DFT results

| crystal | symmetry | case | functional | mean distance from N to 4 Cu neighbours (for the defect's N) [Å] |
|---|---|---|---|---|
| cubic copper(I) oxide | Pn-3m | Vac_{O}–N_{O}, charge 0, Cs but nearly C2v symmetry | PBEsol at r2SCAN's lattice | 1.804 |